Computed values

crystal, system, functional, remark, Gibbs energy rise at 25 °C (between the two points that set ωB97M-V's barrier) [kJ/mol]
oxidation of the Si–Ge bond in the SiGe cluster model SiH2(OH)-GeH3 by H2SO5 in aqueous solution, "extra explicit H2O: 3, etchant: 1 M and preassociated, oxidation: multistep", B3LYP-D4/C-PCM, this method missed its lab check; a lower path may exist; ωB97M-V's barriers for Ge and SiGe are far above those from measured etch rates, 72.9
aqueous cleavage of the Si-C bond of Si(OH)F2-CH2SiH3 (a cluster model of SiC or SiCO) by OH⁻ with N(CH3)4⁺, "3 extra explicit H2O, [preassociated etchant] = 1 M, associative mechanism", B3LYP-D4/C-PCM, this method missed its lab check, 136.3
"the aqueous oxidation of the Si-Si bond of SiF-Si at a corner of a ten-atom cage cut from silicon and capped with H, as on a (111) face (a cluster model of silicon) by H2O2 with NH3", "3 further explicit waters, etchant at 1 mol/L, its parts already together, multistep oxidation", B3LYP-D4/C-PCM, this method missed its lab check, 46.1
the aqueous cleavage of the Si-N bond of Si(NHSiH3)F2-NHSiH3 (a cluster model of silicon nitride) by HO2⁻ (keeping its O-O bond), "3 further explicit waters, etchant at 1 mol/L, associative path", B3LYP-D4/C-PCM, this method missed its lab check; ωB97M-V's Si-N barriers are far below those from measured etch rates, 44.3
hydrolytic cleavage of the tin–oxygen bond of the SnO2 model compound Sn(OH)3-OSn(OH)3 by H2O in an aqueous medium, "model with 6 extra explicit waters, bond hydrolysis in pure water", B3LYP-D4/C-PCM, "this method missed its lab check; a structure keeps a stray imaginary mode; the metal has fewer neighbors than in many solids, so may react far more easily than its film; the metal may hold too few waters; ωB97M-V's barriers on metals are below measured ones; forms with a further bridge, which can be much lower, were left out", 55.1
HF-assisted H2O2 oxidation of the Si-Si bond of the Si model cluster SiHF2-SiH3 in aqueous solution, "extra explicit H2O: 3, etchant: 1 M and preassociated, oxidation: multistep", B3LYP-D4/C-PCM, this method missed its lab check, 49.7
"Sc-N bond breaking by acid hydrolysis (H3O⁺, aqueous) in the ScF2(H2O)-NHSc(OH)2(H2O) cluster model of ScN", "reactants plus 3 explicit H2O, etchant conc. 1 M, hydrolysis route", B3LYP-D4/C-PCM, "this method missed its lab check; the metal has fewer neighbors than in many solids, so may react far more easily than its film; the metal may hold too few waters; ωB97M-V's barriers on metals are below measured ones; forms with a further bridge, which can be much lower, were left out", 56.1
the aqueous oxidation of the Si-Si bond of Si(SiH3)(OH)2-SiH3 (a cluster model of silicon) by H2O2, "no further explicit waters, etchant at 1 mol/L, one-step oxidation", B3LYP-D4/C-PCM, this method missed its lab check, 111.7
"Si-N bond breaking by H2O, with assistance from H3PO4, in the water-solvated SiF3-N(CH3)2 cluster model of SiCN", "1 M etchant, 3 more waters treated explicitly, associative channel", B3LYP-D4/C-PCM, "this method missed its lab check; rough, as its top isn't a saddle; ωB97M-V's Si-N barriers are far below those from measured etch rates", 70.4
aqueous oxidation of the Si-Si bond of Si(OH)3-SiH2CH3 (a cluster model of carbon-doped silicon) by peracetic acid, "3 additional explicit water molecules, 1 M etchant, stepwise oxidation", B3LYP-D4/C-PCM, this method missed its lab check, 56.9
"aqueous cleavage of the Si-O bond of Si-OH at a corner of the cube Si8O12, whose other corners bear H (a cluster model of SiO2) by HF2⁻", "1 M etchant, 3 more waters treated explicitly, associative channel", B3LYP-D4/C-PCM, this method missed its lab check, 64.1
OH⁻(aq) cleaving the Ge-Ge bond of Ge(OH)-Ge at a corner of a ten-atom germanium cluster capped with H modelling a (111) surface, "direct mechanism with no adduct intermediate, 3 additional explicit waters, etchant concentration 1 mol/L", B3LYP-D4/C-PCM, this method missed its lab check; ωB97M-V's barriers for Ge and SiGe are far above those from measured etch rates, 98.5